When the silicon vacancy on the (11-20)-oriented surface of C40-structured TaSi2 with both Si and Ta in the terminating layer (ideal cut, lowest-energy termination) is calculated with r2SCAN (remark: not checked against measurements; its lowest form is Si vacancy plus Si on Ta's site plus Ta on Si's site; this ideal face wouldn't be stable in equilibrium), the effective formation energy, measured from the perfectly stoichiometric bulk crystal at 300 °C is 1.22 eV.
When a nickel vacancy in Al3Ni2 (P-3m1) is calculated with RPBE (remark: the same calculation in r2SCAN missed its lab check on diffusion in compounds), the effective E_f of the defect in stoichiometric material at 300 °C is 0.69 eV.
We ran RPBE on an adsorbed Si atom on Rh/Si-terminated RhSi(101) (MnP type) (top atoms shifted to the lowest form found in the cut's own cell) (remark: not checked against measurements) and found that its effective formation energy, measured from the perfectly stoichiometric bulk crystal at 300 °C is 0.91 eV.
We ran PBEsol on the Al vacancy on Au-terminated fluorite AuAl2(100) (ideal cut, lowest-energy termination) (remark: not checked against measurements; its lowest form is 2 × Al vacancy plus Al adatom; a lower form of the defect may exist; this ideal face wouldn't be stable in equilibrium) and found that its effective formation energy, measured from the perfectly stoichiometric bulk crystal at 300 °C is 0.37 eV.
When Pd on Si's site paired with one Si vacancy in PdSi (Pnma) is calculated with r2SCAN (remark: this method missed its lab check on diffusion in compounds), the effective E_f of the defect in stoichiometric material at 300 °C is 2.65 eV.
When the aluminum self-interstitial in AlAu (P21/m) (cell with β = 92°) is calculated with RPBE (remark: not checked against measurements), the effective E_f of the defect in stoichiometric material at 300 °C is 1.71 eV.
When Si_ad on Si/Ti-terminated TiSi(010) (FeB type) (ideal cut) is calculated with RPBE (remark: not checked against measurements; this ideal face wouldn't be stable in equilibrium), the effective formation energy, measured from the perfectly stoichiometric bulk crystal at 300 °C is -0.39 eV.
We ran RPBE on a scandium vacancy in ScAl2 (Fd-3m) (remark: the same calculation in r2SCAN missed its lab check on diffusion in compounds) and found that its effective E_f of the defect in stoichiometric material at 300 °C is 1.83 eV.